An aluminum vacancy in monoclinic Ag2Al2SeS3 in C2 was studied in HSE, where its transition level ε(-1/-2) measured from the VBM equals 1.72 eV and its transition level ε(-1/-2) measured down from the CBM equals 1.19 eV.
Within r²SCAN, α-sodium metavanadate in C2/c is found to have a 1D u_rms(Na) at 0 K of 0.068 Å, a 1D u_rms(V) at 0 K of 0.044 Å and a 1D u_rms(O) at 0 K of 0.068 Å.
Hole-type charge carriers in hexagonal GST-147 was studied in HSE06 + spin-orbit coupling, where its Seebeck coefficient at 600 K and a carrier concentration of 1e+21 cm⁻³ equals 36 μV/K.
An aluminum substitutional on silicon in monoclinic Ga4SiO8 in C2/m (in the growth that favours it most) was studied in r2SCAN with HSE06 band edges (remark: further charges may be stable), where its midgap formation energy equals -0.39 eV.
tetragonal SmBi2O4I in P4/mmm was studied in r²SCAN, where its α_h equals 3.01, its hole polaron binding energy equals 122 meV and its polaronic hole mass equals 2.5 m0.
Within r2SCAN with HSE06 band edges, a barium-on-nickel antisite defect in 2H-barium nickelate in P63/mmc (in the growth that favours it most) (remark: further charges may be stable) is found to have a formation energy (charge +2, Fermi level at VBM) of 3.07 eV, a formation energy (charge +1, Fermi level at VBM) of 4.62 eV, a formation energy (charge 0, Fermi level at VBM) of 6.42 eV and a formation energy (charge -1, Fermi level at VBM) of 8.28 eV.
Within r²SCAN, orthorhombic intermetallic CePtSn in Pnma is found to have a principal component of the electric field gradient at the platinum site of 13.6 ×10²¹ V/m² and a quadrupole asymmetry parameter for platinum of 0.47.
tetragonal lithium cobalt arsenide (LiCoAs) in P4/nmm was studied in r²SCAN (remark: The state that began with all its spins parallel has moments of quite other sizes, and lies 9.1 meV per spin above this order in r2SCAN, which is far less than in the model. So its spins don't follow the model, and none of these values can be relied on), where its antiferromagnetic-to-paramagnetic transition temperature equals 96 K, its mean-field ordering temperature equals 149 K, its bandwidth of spin-wave excitations equals 154 meV and its maximum spin wave speed c_max equals 77 km s⁻¹.
Within HSE, zinc at an interstitial site in GaAs (gallium arsenide) is found to have a transition level ε(+2/+1) measured from the VBM of 0.96 eV, a transition level ε(+2/+1) measured down from the CBM of 0.40 eV, a transition level ε(+1/0) measured from the VBM of 1.25 eV and a transition level ε(+1/0) measured down from the CBM of 0.11 eV.
Within r²SCAN, tetragonal intermetallic CaMg2Au2 in I4/mmm is found to have a quadrupole asymmetry parameter for gold of 0.00, a magnitude of the Au quadrupole coupling constant of 264 MHz and a highest nuclear quadrupole resonance frequency of gold of 132 MHz.
tetragonal silver indium selenide (AgIn5Se8) in P-42m was studied in HSE06 + spin-orbit coupling, where its S (undoped, τ ∝ 1/DOS, 600 K) equals -926 μV/K.
rhombohedral Na4Fe2(PO4)3 in R-3c was studied in r2SCAN+U shifted to the HSE06 gap, where its photovoltaic efficiency limit of a 0.5 μm film from direct optical transitions equals 0.5 %.